{"compound": "the gas-phase silylation Sn(CH3)4 + SiH4 → Sn(SiH3)(CH3)3 + CH4", "method": "transition-state theory with Eckart tunneling on PW6B95-D3(BJ)//ωB97X-D3(BJ)", "remark": "not checked against measurements", "log10 of the rate constant in cm³ molecule⁻¹ s⁻¹ (100 °C, high-pressure limit)": -48.5, "log10 of the rate constant in cm³ molecule⁻¹ s⁻¹ (200 °C, high-pressure limit)": -40.9, "log10 of the rate constant in cm³ molecule⁻¹ s⁻¹ (300 °C, high-pressure limit)": -35.8, "log10 of the rate constant in cm³ molecule⁻¹ s⁻¹ (400 °C, high-pressure limit)": -32.2}
{"compound": "vapor-phase conversion of IrCl₃ and Zn(C₂H₅)₂ into Ir(C₂H₅)Cl₂ and Zn(C₂H₅)Cl by exchange of ligands", "method": "transition-state theory with Eckart tunneling on ωB97M-V//ωB97X-D3(BJ)", "remark": "not checked against measurements; overstated, as the saddle lies below the reactants; strong spin-orbit coupling is left out", "log10 of the rate constant in cm³ molecule⁻¹ s⁻¹ (100 °C, high-pressure limit)": -9.6, "log10 of the rate constant in cm³ molecule⁻¹ s⁻¹ (200 °C, high-pressure limit)": -9.6, "log10 of the rate constant in cm³ molecule⁻¹ s⁻¹ (300 °C, high-pressure limit)": -10.1, "log10 of the rate constant in cm³ molecule⁻¹ s⁻¹ (400 °C, high-pressure limit)": -10.8}
{"compound": "addition channel of the gas-phase MoO₂F₂ + N₂H₄ reaction leading to MoO(NH₂NH)(OH)F₂", "method": "transition-state theory with Eckart tunneling on PW6B95-D3(BJ)//ωB97X-D3(BJ)", "remark": "not checked against measurements; may be far slower at low pressure", "log10 of the rate constant in cm³ molecule⁻¹ s⁻¹ (100 °C, high-pressure limit)": -22.2, "log10 of the rate constant in cm³ molecule⁻¹ s⁻¹ (200 °C, high-pressure limit)": -20.8, "log10 of the rate constant in cm³ molecule⁻¹ s⁻¹ (300 °C, high-pressure limit)": -19.7, "log10 of the rate constant in cm³ molecule⁻¹ s⁻¹ (400 °C, high-pressure limit)": -19.0}
{"compound": "the gas-phase silylation Al(CH3CH(CH3)O)(CH3)2 + Si2H6 → Al(SiH3)(CH3)2 + SiH3OCH(CH3)2", "method": "transition-state theory with Eckart tunneling on r²SCAN-D4//ωB97X-D3(BJ)", "remark": "not checked against measurements", "log10 of the rate constant in cm³ molecule⁻¹ s⁻¹ (100 °C, high-pressure limit)": -21.5, "log10 of the rate constant in cm³ molecule⁻¹ s⁻¹ (200 °C, high-pressure limit)": -20.3, "log10 of the rate constant in cm³ molecule⁻¹ s⁻¹ (300 °C, high-pressure limit)": -19.5, "log10 of the rate constant in cm³ molecule⁻¹ s⁻¹ (400 °C, high-pressure limit)": -18.9}
{"compound": "formation of SiH₃SiH₂ and H₂ from Si₂H₆ and a free H atom via gas-phase abstraction", "method": "transition-state theory with Eckart tunneling on PW6B95-D3(BJ)//ωB97X-D3(BJ)", "log10 of the rate constant in cm³ molecule⁻¹ s⁻¹ (100 °C, high-pressure limit)": -10.5, "log10 of the rate constant in cm³ molecule⁻¹ s⁻¹ (200 °C, high-pressure limit)": -10.3, "log10 of the rate constant in cm³ molecule⁻¹ s⁻¹ (300 °C, high-pressure limit)": -10.1, "log10 of the rate constant in cm³ molecule⁻¹ s⁻¹ (400 °C, high-pressure limit)": -10.0}
{"compound": "gas-phase reaction Ru(chd)(CO)2 + Si(OH)(CH3)(OSiH3)2 → RuH(OSi(CH3)(OSiH3)2)(chd)(CO)2", "system": "second reactant: a molecular model of a silanol beside a methyl; surface modeled: a low-k organosilicate; chd: 1,3-cyclohexadiene", "method": "transition-state theory with Eckart tunneling on PW6B95-D3(BJ)//ωB97X-D3(BJ)", "remark": "not checked against measurements; part of the path wasn't followed, so the barrier may be higher", "log10 of the rate constant in cm³ molecule⁻¹ s⁻¹ (100 °C, high-pressure limit)": -27.1, "log10 of the rate constant in cm³ molecule⁻¹ s⁻¹ (200 °C, high-pressure limit)": -25.1, "log10 of the rate constant in cm³ molecule⁻¹ s⁻¹ (300 °C, high-pressure limit)": -23.8, "log10 of the rate constant in cm³ molecule⁻¹ s⁻¹ (400 °C, high-pressure limit)": -22.8}
{"compound": "gas-phase oxygen transfer Ir(acac)(CO)2 + N2O → IrO(acac)(CO)2 + N2", "system": "acac: acetylacetonate", "method": "transition-state theory with Eckart tunneling on r²SCAN-D4//ωB97X-D3(BJ)", "remark": "the same calculation in ωB97M-V missed its lab check on rates", "log10 of the rate constant in cm³ molecule⁻¹ s⁻¹ (100 °C, high-pressure limit)": -35.0, "log10 of the rate constant in cm³ molecule⁻¹ s⁻¹ (200 °C, high-pressure limit)": -30.3, "log10 of the rate constant in cm³ molecule⁻¹ s⁻¹ (300 °C, high-pressure limit)": -27.2, "log10 of the rate constant in cm³ molecule⁻¹ s⁻¹ (400 °C, high-pressure limit)": -25.0}
{"compound": "the gas-phase reaction MoOF4 + C6H5OH → Mo(OC6H5)(OH)F4", "system": "second reactant: a molecular model of a phenolic hydroxyl; surface modeled: an oxidised carbon mask, or a resist", "method": "transition-state theory with Eckart tunneling on r²SCAN-D4//ωB97X-D3(BJ) (ωB97X-V for some structures)", "remark": "not checked against measurements", "log10 of the rate constant in cm³ molecule⁻¹ s⁻¹ (100 °C, high-pressure limit)": -24.1, "log10 of the rate constant in cm³ molecule⁻¹ s⁻¹ (200 °C, high-pressure limit)": -22.3, "log10 of the rate constant in cm³ molecule⁻¹ s⁻¹ (300 °C, high-pressure limit)": -21.1, "log10 of the rate constant in cm³ molecule⁻¹ s⁻¹ (400 °C, high-pressure limit)": -20.2}
{"compound": "reaction of Zn(CH₃)₂ with N₂H₄ to form Zn(NH₂NH)(CH₃) and CH₄ in the gas phase", "method": "transition-state theory with Eckart tunneling on PBE0-D3(BJ)//ωB97X-D3(BJ)", "remark": "the same calculation in ωB97M-V missed its lab check on rates", "log10 of the rate constant in cm³ molecule⁻¹ s⁻¹ (100 °C, high-pressure limit)": -25.8, "log10 of the rate constant in cm³ molecule⁻¹ s⁻¹ (200 °C, high-pressure limit)": -23.3, "log10 of the rate constant in cm³ molecule⁻¹ s⁻¹ (300 °C, high-pressure limit)": -21.6, "log10 of the rate constant in cm³ molecule⁻¹ s⁻¹ (400 °C, high-pressure limit)": -20.3}
{"compound": "gas-phase reaction CH3CH2SH + SiF(OSiH3)3 → HF + Si(OSiH3)3(SCH2CH3)", "system": "second reactant: a molecular model of a fluoride; surface modeled: silica", "method": "transition-state theory with Eckart tunneling on PW6B95-D3(BJ)//ωB97X-D3(BJ)", "remark": "not checked against measurements", "log10 of the rate constant in cm³ molecule⁻¹ s⁻¹ (100 °C, high-pressure limit)": -38.1, "log10 of the rate constant in cm³ molecule⁻¹ s⁻¹ (200 °C, high-pressure limit)": -33.5, "log10 of the rate constant in cm³ molecule⁻¹ s⁻¹ (300 °C, high-pressure limit)": -30.5, "log10 of the rate constant in cm³ molecule⁻¹ s⁻¹ (400 °C, high-pressure limit)": -28.3}
{"compound": "addition channel of the gas-phase MoO₂I₂ + CH₃OH reaction leading to MoO(CH₃O)(OH)I₂", "method": "transition-state theory with Eckart tunneling on PW6B95-D3(BJ)//ωB97X-D3(BJ)", "remark": "not checked against measurements; may be far slower at low pressure", "log10 of the rate constant in cm³ molecule⁻¹ s⁻¹ (100 °C, high-pressure limit)": -23.6, "log10 of the rate constant in cm³ molecule⁻¹ s⁻¹ (200 °C, high-pressure limit)": -21.8, "log10 of the rate constant in cm³ molecule⁻¹ s⁻¹ (300 °C, high-pressure limit)": -20.5, "log10 of the rate constant in cm³ molecule⁻¹ s⁻¹ (400 °C, high-pressure limit)": -19.6}
{"compound": "the gas-phase abstraction Ir(EtCp)(chd) + H → Ir(cyclo[CH2CHCHCHCHCH])(EtCp) + H2", "system": "chd: 1,3-cyclohexadiene", "method": "transition-state theory with Eckart tunneling on PW6B95-D3(BJ)//ωB97X-D3(BJ)", "remark": "not checked against measurements", "log10 of the rate constant in cm³ molecule⁻¹ s⁻¹ (100 °C, high-pressure limit)": -12.1, "log10 of the rate constant in cm³ molecule⁻¹ s⁻¹ (200 °C, high-pressure limit)": -11.8, "log10 of the rate constant in cm³ molecule⁻¹ s⁻¹ (300 °C, high-pressure limit)": -11.6, "log10 of the rate constant in cm³ molecule⁻¹ s⁻¹ (400 °C, high-pressure limit)": -11.4}
{"compound": "formation of Pt(SiClF₂)Cl(CO)₂ from PtCl₂(CO)₂ and SiF₂ via gas-phase insertion", "method": "transition-state theory with Eckart tunneling on PW6B95-D3(BJ)//ωB97X-D3(BJ)", "remark": "the same calculation in ωB97M-V missed its lab check on rates; a lower saddle may exist; overstated, as the saddle lies below the reactants; may be far slower at low pressure", "log10 of the rate constant in cm³ molecule⁻¹ s⁻¹ (100 °C, high-pressure limit)": -13.1, "log10 of the rate constant in cm³ molecule⁻¹ s⁻¹ (200 °C, high-pressure limit)": -13.4, "log10 of the rate constant in cm³ molecule⁻¹ s⁻¹ (300 °C, high-pressure limit)": -13.6, "log10 of the rate constant in cm³ molecule⁻¹ s⁻¹ (400 °C, high-pressure limit)": -13.7}
{"compound": "gas-phase protolysis Rh(C2H4)2Cp + HCl → Rh(C2H4)2Cl + CpH", "method": "transition-state theory with Eckart tunneling on PBE0-D3(BJ)//ωB97X-D3(BJ)", "remark": "the same calculation in ωB97M-V missed its lab check on rates; a lower saddle may exist", "log10 of the rate constant in cm³ molecule⁻¹ s⁻¹ (100 °C, high-pressure limit)": -26.8, "log10 of the rate constant in cm³ molecule⁻¹ s⁻¹ (200 °C, high-pressure limit)": -24.0, "log10 of the rate constant in cm³ molecule⁻¹ s⁻¹ (300 °C, high-pressure limit)": -22.1, "log10 of the rate constant in cm³ molecule⁻¹ s⁻¹ (400 °C, high-pressure limit)": -20.8}
{"compound": "the gas-phase reaction Hf(CH3)2Cp2 + Si(OH)2(OSiH3)2 → Hf(OSi(OH)(OSiH3)2)(CH3)Cp2 + CH4", "system": "second reactant: a molecular model of a geminal silanol; surface modeled: silica", "method": "transition-state theory with Eckart tunneling on PW6B95-D3(BJ)//ωB97X-D3(BJ)", "remark": "not checked against measurements", "log10 of the rate constant in cm³ molecule⁻¹ s⁻¹ (100 °C, high-pressure limit)": -17.6, "log10 of the rate constant in cm³ molecule⁻¹ s⁻¹ (200 °C, high-pressure limit)": -17.8, "log10 of the rate constant in cm³ molecule⁻¹ s⁻¹ (300 °C, high-pressure limit)": -17.9, "log10 of the rate constant in cm³ molecule⁻¹ s⁻¹ (400 °C, high-pressure limit)": -17.9}
{"compound": "the gas-phase protolysis Ir(CH2CHCH2)(CO)3 + N2H4 → Ir(NH2NH)(CO)3 + CH3CHCH2", "method": "transition-state theory with Eckart tunneling on ωB97M-V//ωB97X-D3(BJ)", "remark": "this method missed its lab check on rates", "log10 of the rate constant in cm³ molecule⁻¹ s⁻¹ (100 °C, high-pressure limit)": -24.8, "log10 of the rate constant in cm³ molecule⁻¹ s⁻¹ (200 °C, high-pressure limit)": -22.8, "log10 of the rate constant in cm³ molecule⁻¹ s⁻¹ (300 °C, high-pressure limit)": -21.3, "log10 of the rate constant in cm³ molecule⁻¹ s⁻¹ (400 °C, high-pressure limit)": -20.3}
{"compound": "addition channel of the gas-phase WOCl₄ + SiH₄ reaction leading to WH(SiH₃O)Cl₄", "method": "transition-state theory with Eckart tunneling on PBE0-D3(BJ)//ωB97X-D3(BJ)", "remark": "not checked against measurements; may be far slower at low pressure", "log10 of the rate constant in cm³ molecule⁻¹ s⁻¹ (100 °C, high-pressure limit)": -26.6, "log10 of the rate constant in cm³ molecule⁻¹ s⁻¹ (200 °C, high-pressure limit)": -23.7, "log10 of the rate constant in cm³ molecule⁻¹ s⁻¹ (300 °C, high-pressure limit)": -21.9, "log10 of the rate constant in cm³ molecule⁻¹ s⁻¹ (400 °C, high-pressure limit)": -20.5}
{"compound": "gas-phase HI activation by CuCl through oxidative addition to yield CuHClI", "method": "transition-state theory with Eckart tunneling on r²SCAN-D4//ωB97X-D3(BJ)", "remark": "the same calculation in ωB97M-V missed its lab check on rates; needs a change of spin, so may be far slower; may be far slower at low pressure; a path in another spin may be far faster", "log10 of the rate constant in cm³ molecule⁻¹ s⁻¹ (100 °C, triplet path, high-pressure limit)": -33.4, "log10 of the rate constant in cm³ molecule⁻¹ s⁻¹ (200 °C, triplet path, high-pressure limit)": -28.7, "log10 of the rate constant in cm³ molecule⁻¹ s⁻¹ (300 °C, triplet path, high-pressure limit)": -25.6, "log10 of the rate constant in cm³ molecule⁻¹ s⁻¹ (400 °C, triplet path, high-pressure limit)": -23.3}
{"compound": "gas-phase CH₃CH₂I activation by W(CO)₅ through oxidative addition to yield W(C₂H₅)I(CO)₅", "method": "transition-state theory with Eckart tunneling on PBE0-D3(BJ)//ωB97X-D3(BJ)", "remark": "the same calculation in ωB97M-V missed its lab check on rates; may be far slower at low pressure; backside and radical paths weren't searched", "log10 of the rate constant in cm³ molecule⁻¹ s⁻¹ (100 °C, high-pressure limit)": -20.9, "log10 of the rate constant in cm³ molecule⁻¹ s⁻¹ (200 °C, high-pressure limit)": -19.6, "log10 of the rate constant in cm³ molecule⁻¹ s⁻¹ (300 °C, high-pressure limit)": -18.8, "log10 of the rate constant in cm³ molecule⁻¹ s⁻¹ (400 °C, high-pressure limit)": -18.1}
{"compound": "gas-phase reaction Hf(CH3)2Cp2 + Si(OH)(NH2)3 → Hf(OSi(NH2)3)(CH3)2Cp + CpH", "system": "second reactant: a molecular model of a silanol on nitride; surface modeled: silicon nitride", "method": "transition-state theory with Eckart tunneling on r²SCAN-D4//ωB97X-D3(BJ)", "remark": "not checked against measurements; part of the path wasn't followed, so the barrier may be higher", "log10 of the rate constant in cm³ molecule⁻¹ s⁻¹ (100 °C, high-pressure limit)": -22.6, "log10 of the rate constant in cm³ molecule⁻¹ s⁻¹ (200 °C, high-pressure limit)": -21.4, "log10 of the rate constant in cm³ molecule⁻¹ s⁻¹ (300 °C, high-pressure limit)": -20.6, "log10 of the rate constant in cm³ molecule⁻¹ s⁻¹ (400 °C, high-pressure limit)": -20.0}
{"compound": "gas-phase protolysis Pt(MeCp)(CH3)3 + HN(CH3)2 → Pt(N(CH3)2)(MeCp)(CH3)2 + CH4", "method": "transition-state theory with Eckart tunneling on ωB97M-V//ωB97X-D3(BJ)", "remark": "this method missed its lab check on rates", "log10 of the rate constant in cm³ molecule⁻¹ s⁻¹ (100 °C, high-pressure limit)": -41.6, "log10 of the rate constant in cm³ molecule⁻¹ s⁻¹ (200 °C, high-pressure limit)": -36.2, "log10 of the rate constant in cm³ molecule⁻¹ s⁻¹ (300 °C, high-pressure limit)": -32.6, "log10 of the rate constant in cm³ molecule⁻¹ s⁻¹ (400 °C, high-pressure limit)": -29.9}
{"compound": "gas-phase protolytic ligand exchange between WCl₅ and (CH₃)₂NNH₂ forming W(CH₃N(CH₃)NH)Cl₄ and HCl", "method": "transition-state theory with Eckart tunneling on ωB97M-V//ωB97X-D3(BJ)", "remark": "this method missed its lab check on rates; overstated, as the saddle lies below the reactants; strong spin-orbit coupling is left out", "log10 of the rate constant in cm³ molecule⁻¹ s⁻¹ (100 °C, high-pressure limit)": -11.1, "log10 of the rate constant in cm³ molecule⁻¹ s⁻¹ (200 °C, high-pressure limit)": -12.0, "log10 of the rate constant in cm³ molecule⁻¹ s⁻¹ (300 °C, high-pressure limit)": -12.6, "log10 of the rate constant in cm³ molecule⁻¹ s⁻¹ (400 °C, high-pressure limit)": -12.9}
{"compound": "gas-phase reaction Hf(CH3)2Cp2 + B(OH)(OSiH3)2 → Hf(OB(OSiH3)2)(CH3)Cp2 + CH4", "system": "second reactant: a molecular model of boron's hydroxyl; surface modeled: silica", "method": "transition-state theory with Eckart tunneling on r²SCAN-D4//ωB97X-D3(BJ)", "remark": "not checked against measurements", "log10 of the rate constant in cm³ molecule⁻¹ s⁻¹ (100 °C, high-pressure limit)": -19.8, "log10 of the rate constant in cm³ molecule⁻¹ s⁻¹ (200 °C, high-pressure limit)": -19.4, "log10 of the rate constant in cm³ molecule⁻¹ s⁻¹ (300 °C, high-pressure limit)": -19.0, "log10 of the rate constant in cm³ molecule⁻¹ s⁻¹ (400 °C, high-pressure limit)": -18.8}
{"compound": "gas-phase Si₂H₆ activation by W(CO)₅ through oxidative addition to yield W(SiH₃)₂(CO)₅", "method": "transition-state theory with Eckart tunneling on r²SCAN-D4//ωB97X-D3(BJ) (ωB97X-V for some structures)", "remark": "the same calculation in ωB97M-V missed its lab check on rates; overstated, as the saddle lies below the reactants; may be far slower at low pressure", "log10 of the rate constant in cm³ molecule⁻¹ s⁻¹ (100 °C, high-pressure limit)": -12.0, "log10 of the rate constant in cm³ molecule⁻¹ s⁻¹ (200 °C, high-pressure limit)": -12.4, "log10 of the rate constant in cm³ molecule⁻¹ s⁻¹ (300 °C, high-pressure limit)": -12.7, "log10 of the rate constant in cm³ molecule⁻¹ s⁻¹ (400 °C, high-pressure limit)": -12.9}